AFQMC on the volume (with the RPA's size correction) run on Ca2WMoO8 (space group I-4) finished: volume by AFQMC = 12.93 Å³ per atom, correction by AFQMC to the volume = -0.3 %
AFQMC on the volume (with the RPA's size correction) run on orthorhombic LuNaO6Ti2 (space group Pmn2_1, orthorhombic) finished: volume by AFQMC = 10.81 Å³ per atom, correction by AFQMC to the volume = 0.4 %